DFT results

[LDA] Mo2Cu (I4/mmm, tetragonal): N(E) within ~0.2 eV of EF = 1.051 states/eV per atom, average Fermi velocity = 2.661 10⁵ m/s
[AM05] CoPt2Al4 (R-3m), +1.2% biaxial strain in the (0001) plane: N(E) within ~0.2 eV of EF = 0.194 states/eV per atom, E(ε) − E(0) = 4.154 meV atom⁻¹, mean in-plane normal stress in the tension-positive convention = 3.861 GPa
[r2SCAN] Cs2KZrOH5 (I4mm, tetragonal), uniaxially strained by -0.5% along [100]: cell length c = 9.570 Å, ρ_calc = 3.355 g/cm^3, average nearest-neighbor distance = 2.314 Å, shortest Cs–neighbor distance in the first coordination shell = 3.234 Å, d_max from Cs to its first coordination shell = 3.470 Å, ⟨ε⊥⟩ = 0.127 %
[PBEsol] NaMoCl6 (R-3, rhombohedral): average volume per atom = 25 Å3/atom
[r2SCAN] ScPdCuGe2 (I-4m2, tetragonal), -2.4% equibiaxial strain in (001): average volume per atom = 16 Å3/atom
[HSE06] Cd2Si2PSbAs2 (C2, monoclinic): shortest Cd–neighbor distance in the first coordination shell = 2.563 Å, d_max from Cd to its first coordination shell = 2.796 Å
[PBEsol] PbZn3Se2Te2 (Cm) (remark: without LO-TO splitting): top zone-centre optical mode = 219 cm^-1
[r2SCAN] Ni3Ga2In (P4/mmm, tetragonal): average volume per atom = 13 Å3/atom
[vdW-DF-cx] NiO2 (P63mc, hexagonal), +1.5% equibiaxial strain in (0001) (remark: doubtful: it relaxed to a cell whose proportions differ from the given one's by over 8%): wavenumber of the lowest-lying optical phonon at the Brillouin zone centre (negative if imaginary) = 29.89 cm^-1
[MS-PBEl] CuGaSn2O6 (R3, rhombohedral): N(E) within ~0.2 eV of EF = 0.776 states/eV per atom
[r2SCAN] TiNiCuAl (F-43m, cubic) (remark: without LO-TO splitting): top zone-centre optical mode = 317 cm^-1
[LDA] PbZn3Se3Te (Pmm2, orthorhombic): CBM effective mass = 0.25 m₀
[LDA+SOC] Rb2K2BeAs2 (R-3m): theoretical electronic band gap = 0.7 eV
[HSE06] Sc4La3BiO12 (P1, triclinic), +1% equibiaxial strain in (001): theoretical electronic band gap = 4.7 eV
[HSE06] In3AlP2As2 (P3m1, trigonal), [1-100] axis strained by -4.5%, remaining dimensions unchanged: average nearest-neighbor distance = 2.488 Å, shortest P–neighbor distance in the first coordination shell = 2.417 Å, d_max from P to its first coordination shell = 2.547 Å
[PBEsol+SOC] Ge2MoSiO6 (R3): net spin moment = 0.2 μB per atom
[PET-OMat-S (machine-learned potential)] MoRu2Ni2 (I4mm): VRH shear modulus G = 94.09 GPa, Young's modulus (Voigt–Reuss–Hill average) = 249.1 GPa, elastic stiffness coefficient c11 = 353.3 GPa, elastic stiffness coefficient c12 = 147.9 GPa, elastic stiffness coefficient c13 = 205.8 GPa, elastic stiffness coefficient c33 = 295.9 GPa
[HSE06] BaLaNO (R3m, rhombohedral), +0.5% equibiaxial strain in (10-10): wavenumber of the lowest-lying optical phonon at the Brillouin zone centre (negative if imaginary) = 55.45 cm^-1
[HSE06] CaCO3 (Imm2): theoretical electronic band gap = 6.6 eV
[evGW@r²SCAN] B4P3N (Imm2, orthorhombic), (010) in-plane biaxial strain of +3%, no out-of-plane cell relaxation: theoretical electronic band gap = 1.1 eV
[PET-OMAD-S (machine-learned potential)] Sc6GaN7 (I4/mmm, tetragonal): average volume per atom = 11 Å3/atom
[SevenNet-0+D3(BJ) (machine-learned potential)] MgLu2GeO6 (R3, rhombohedral): VRH shear modulus G = 73.07 GPa, Young's modulus (Voigt–Reuss–Hill average) = 185.2 GPa, elastic stiffness coefficient c11 = 292.6 GPa, elastic stiffness coefficient c12 = 139.9 GPa, elastic stiffness coefficient c13 = 72.81 GPa, elastic stiffness coefficient c33 = 144.8 GPa
[OFR2] Sc5SbP4 (Immm, orthorhombic) (remark: doubtful: it includes the strain energy of another functional's geometry): formation enthalpy = -1.5 eV atom⁻¹
[AM05] ZrVB4 (P6/mmm, hexagonal): N(E) within ~0.2 eV of EF = 0.314 states/eV per atom